First-principles data

| Compound | Space group | Case | Method | WF [eV] | experimental value |
|---|---|---|---|---|---|
| In3Ti5(10-10) surface | P6_3/mcm, hexagonal | - | DFT (r2SCAN) | 4.20 | - |
| B2Nb2Re(211) surface | P4/mbm, tetragonal | - | DFT (PBEsol) | 4.40 | - |
| Ca2ReC2 | Pnma | (010) surface | DFT (PBEsol) | 3.31 | - |
| Li2In3Ge3 | P-3m1 | (0001) surface | DFT (PBEsol) | 3.51 | - |
| NiSeSn(100) surface | P2_13, cubic | no spin | r2SCAN+rVV10 | 4.53 | - |
| Ag4Au5Fe2Ir(102) surface | P4/mmm, tetragonal | - | DFT (r2SCAN) | 4.46 | - |
| AlCoFe2(112) surface | Immm, orthorhombic | - | DFT (r2SCAN) | 4.74 | - |
| N4NbZr3(101) surface | C2/m, monoclinic | - | DFT (r2SCAN) | 2.35 | - |
| Re2TiW(01-15) surface | R-3m, rhombohedral | - | DFT (PBEsol) | 4.46 | - |
| vanadium disilicide(310) surface | Ccce, orthorhombic | - | DFT (r2SCAN) | 4.32 | VSi2 (P6222): work function = 3.2 eV (298 K) |
| Cu2NiTi(111) surface | I4/mmm, tetragonal | no spin | DFT (r2SCAN) | 4.34 | - |
| CuSeSi(0001) surface | P-3m1, trigonal | - | r2SCAN+rVV10 | 3.78 | - |
| InNi2O7Y(010) surface | Imma, orthorhombic | no spin | r2SCAN+U | 3.78 | - |
| AlBe4Pt(10-10) surface | P6_3mc, hexagonal | - | DFT (r2SCAN) | 4.67 | - |
| OZr2(2-1-11) surface | P-31m, trigonal | - | DFT (r2SCAN) | 3.65 | - |
| GeTa3(023) surface | Cmcm, orthorhombic | - | DFT (r2SCAN) | 4.46 | - |
| Co3O8Ti(010) surface | P2_1/c, monoclinic | - | DFT (r2SCAN) | 7.27 | - |
| Y3Ta3OsIr4PtSb6 | Pmm2 | (010) surface | DFT (r2SCAN) | 3.59 | - |
| Be6Cu6Zn(001) surface | I4/mmm, tetragonal | - | DFT (r2SCAN) | 4.20 | - |
| CaZn2In2 | I4/mmm | (112) surface | DFT (r2SCAN) | 3.86 | - |
| N5NbY4(101) surface | C2/m, monoclinic | - | DFT (r2SCAN) | 1.82 | - |
| Ca6NOPb2(110) surface | Fm-3m, cubic | - | DFT (r2SCAN) | 2.77 | - |
| SSnZr(100) surface | P4/nmm, tetragonal | - | r2SCAN+rVV10 | 4.61 | - |
| CaLuHf2N4 | Imma | (110) surface | DFT (r2SCAN) | 1.71 | - |
| AsMo2Si(11-24) surface | P-6m2, hexagonal | - | DFT (PBEsol) | 4.51 | - |
| Ra3Sn(111) surface | Pnma, orthorhombic | - | DFT (r2SCAN) | 2.22 | - |
| Bi3In4(010) surface | P2_1/m, monoclinic | - | r2SCAN+rVV10 | 4.10 | - |
| HfMoNb4(0001) surface | P-3m1, trigonal | - | DFT (r2SCAN) | 3.56 | - |
| AgLiMgSi(110) surface | F-43m, cubic | - | r2SCAN+rVV10 | 3.45 | - |
| HfLuPt2Sn2(102) surface | I-42d, tetragonal | - | DFT (r2SCAN) | 4.12 | - |
| Ag4Au2InNbTi2(001) surface | P4/mmm, tetragonal | another cut | DFT (r2SCAN) | 4.28 | - |
| ErRu4ScZr2(001) surface | P4/mmm, tetragonal | - | DFT (r2SCAN) | 2.57 | - |